Calculated properties

| compound | space group | case | theory | remark | total magnetic moment per atom [μ_B/atom] |
|---|---|---|---|---|---|
| Co₄Pt₅In | P4/mmm | - | PBEsol | - | 0.92 |
| Cs₂IrCl₂Br₄ | I4/mmm | - | BLYP | doubtful: the smearing may have much effect on the result | 0.08 |
| Co₂Cu₇Sn₃ | P3m1 | - | r²SCAN | - | 0.22 |
| MnFeHfSn2 | I-4m2 | - | r²SCAN | - | 1.20 |
| FeNi7B4 | Cmm2 | - | r²SCAN | - | 0.23 |
| FeCo2Ni9 | P4/mmm | at 8 GPa | LDA | - | 0.94 |
| Mg2Cr2O7 | C2/m | spins up-up-down | HSE06 | - | 0.06 |
| BaFePtP₂ | F222 | - | MGGAC | - | 0.00 |